First-principles data

[GGA-PBEsol] asymmetric 104° (2 -3 5)/(-1 0 -1) GB in MnP-type NiSi with interstitial O, MLIP stability rank 141/156 (rank 1 most stable), solute coverage 0.79 atoms/nm² (remark: not checked against measurements; may depend on the cell's size): segregation energy relative to the most stable site in bulk NiSi (negative if bound) = -0.02 eV